Calculated properties

1. ErS (space group Fm-3m): r²SCAN (remark: not the ground state) net moment 1.21 μB/atom
2. VAsBr (space group P3m1), [1-100] axis strained uniaxially by +1%: PBE+D3(BJ) net moment 0.25 μB/atom